HSE06 band edges on the r²SCAN+rVV10 line-up predicts that the short-circuited W(110)/Pca2_1-Hf₀.₅Zr₀.₅O₂(001)/W(110) heterostructure (monodomain layer 8 cation planes thick, ordered cation sublattice, -2% strain along both in-plane axes, abrupt junctions, bcc W strained to be commensurate with the layer, P taken as the difference from cubic fluorite) (remark: this method missed its lab check) has a conduction-band offset from the electrode Fermi level (P away from the interface) of 2.10 eV, an electron barrier Φ_e at the interface with positive bound polarization charge of 2.33 eV, a hole Schottky barrier height with polarization pointing away from the interface of 3.67 eV and a hole Schottky barrier height with polarization pointing toward the interface of 3.44 eV.